Formula & Space group & Functional & Incompressibility [GPa] \\
\hline
orthorhombic La2 O5 Sn1 & Pnma, no. 62 & r2SCAN & 143 \\